DFT results

hydroxylated α-Al2O3(0001) surface with 15.3 bridging OH groups per nm², C atom (in C3H7AlO; bonded to H, O and 2 C) of the adsorbed product of the step O-H* + O-AlMe(OiPr)* → (O)2Al(OiPr)* + CH4 (earlier: AlMe2(OiPr) monomer binds at O-H and loses Me as CH4), at a coverage of 0.73/nm²
functional: r2SCAN+rVV10
remark: the product may have lower forms
bond length C-H: 1.10 Å
bond length C-O: 1.41 Å
bond length C-C: 1.52 Å
height above the adsorbate-free surface's top heavy atom: 3.7 Å

OH- and H-passivated Si(100)-2×1 (one of each per dimer, OH lining one side of the row and H the other), C atom (in a molecule with no bond to the surface; bonded to H and 2 O) of intact adsorbed HCOOH, at a coverage of 0.85/nm²
functional: r2SCAN+rVV10
remark: at best metastable, as a reacted form is lower
bond length C-H: 1.10 Å
shortest bond length C-O: 1.22 Å
longest bond length C-O: 1.31 Å
height above the adsorbate-free surface's top heavy atom: 1.2 Å

(101)-oriented α-cristobalite SiO2 with a single-silanol surface concentration of 4.9 × 10¹⁴ cm⁻², C atom (in a molecule with no bond to the surface; bonded to 3 H and C; C-C 1.51 Å; one of 3 alike) of intact adsorbed Hf(NEtMe)4, at a coverage of 0.61/nm²
functional: r2SCAN+rVV10
remark: at best metastable, as a reacted form is lower
bond length C-H: 1.09 Å
height above the adsorbate-free surface's top heavy atom: 1.3 Å

hydroxylated monoclinic HfO2(-111), with 2.3 terminal OH and 2.3 bridging OH per nm², C atom (in C9H24HfN3O3; bonded to 2 H, N and C; one of 2 alike) of the adsorbed product of the step O-Hf(NEtMe)3* + O3 → O-Hf(NEtMe)2(NMeCHMe-OOOH)* (earlier: Hf(NEtMe)4 binds at O-H and loses NEtMe as HNEtMe), coverage 0.76 per nm²
functional: r2SCAN+rVV10
remark: the product may have lower forms
bond length C-H: 1.10 Å
bond length C-N: 1.46 Å
bond length C-C: 1.53 Å
height above the adsorbate-free surface's top heavy atom: 3.1 Å